Simulation summary

At the LAK on r²SCAN geometries level, a Zn atom (neighbours O at 1.84, 1.85 and 1.96 Å; nearest metal Zn at 2.96 Å; 2.01 Å from the defect) at an O vacancy (charge +2; the missing O was bonded to 1 Ga and 3 Zn; nearest metals Zn at 2.0 Å, Zn at 2.0 Å, Ga at 2.2 Å, Zn at 2.8 Å and Ga at 3.0 Å) in amorphous In-Ga-Zn oxide (In:Ga:Zn = 1:3:6) (remark: such values missed their lab check; a learned potential made the glass; includes a lasting rearrangement of the glass) shows a ⁶⁷Zn C_Q of 55.2 MHz and a quadrupolar asymmetry parameter η_Q of 0.50.